compound, space group, theory, electronic DOS in a window of about ±0.2 eV centered on the Fermi energy [states/eV per atom]
YZr2B6, P6/mmm, HSE06, 0.145